| Compound | Space group | Case | Functional | Result |
|---|---|---|---|---|
| Cs3InBr4 | No. 139 | - | PBEsol | direction-averaged optical dielectric constant 3.286; static refractive index n(0) averaged over directions 1.813 |
| WMoSi2 | No. 99 | (110) face, t_film = 6.7 Å | r2SCAN | work function 4.50 eV |